Computed values

formula & space group & system & theory & result & measured \\
\hline
GeSb2Te4 & R3m & sheet, 2 layers & DFT-LDA & cleaving energy 0.46 J/m² & - \\
spinel Mg$_2$GeO$_4$ & - & neutral vacant oxygen site (VO), 28 atoms per supercell & HSE06@PBE & calculated largest gap near E$_F$ 3.397 eV; calculated energy separation between the highest filled and lowest empty states 3.397 eV & Mg2GeO4 (spinel, Fd-3m): optical gap 5.1 eV (film, spectroscopic ellipsometry) \\
ordered MoS$_{1.5}$Te$_{0.5}$ & P3m1, #156 & selenium incorporated on the tellurium sublattice (SeTe), 1 of 4 replaced & PBE0@PBE & calculated largest gap near E$_F$ 1.486 eV; calculated energy separation between the highest filled and lowest empty states 1.486 eV & - \\
C54 TiSi$_2$ & Fddd, #70 & (001) slab, 10.6 Å thick film & PET-OMat-S (machine-learned potential) & surface energy γ 1.71 J/m² & - \\
Sc$_2$AgNaTe$_4$ & P4/mmm, #123 & bromine incorporated on the tellurium sublattice (BrTe) (next to 2 Ag and 4 Sc), 1 of 16 replaced & r2SCAN meta-GGA & ΔE$_{sub}$ -0.31 eV & - \\
α-cristobalite SiO$_2$ & P4$_3$2$_1$2, #96 & (001) slab, 7.0 Å thick film & HSE06@PBE & EA 3.93 eV & SiO2 (amorphous): electron affinity 0.9 eV (298 K) \\
ordered KBr$_{0.75}$Cl$_{0.25}$ & Pm$\bar{3}$m, #221 & - & PET-MAD-S 1.6 (machine-learned potential) & KCl–KBr mixing energy (Fm$\bar{3}$m endmembers as reference) 8.304 meV per atom & - \\
Al$_2$IrLi & Fm$\bar{3}$m, #225 & neutral vacant lithium site (VLi), 32 atoms per supercell & DFT (PBE) & mean outward relaxation of the nearest neighbours around the defect -0.099 Å; maximum host-atom displacement Δr$_{max}$ 0.099 Å & - \\